Calculated properties

- amorphous InGaZnO_x (In/Ga/Zn molar ratio 1/2/1), Ga atom (neighbours O at 1.81, 1.84, 1.86 and 1.89 Å; nearest metal Ga at 3.01 Å; 3.99 Å from the defect) at an O vacancy (charge +1; the missing O was bonded to 3 Ga; nearest metals Ga at 1.7 Å, Ga at 1.9 Å, Ga at 2.6 Å, Ga at 3.4 Å and Zn at 3.4 Å): HSE06 on r2SCAN geometries (remark: a learned potential made the glass; this form is never the stable one in HSE06) net s spin on the atom (in its PAW sphere) -0.001 electrons, net p spin on the atom (in its PAW sphere) -0.001 electrons, net d spin on the atom (in its PAW sphere) 0.001 electrons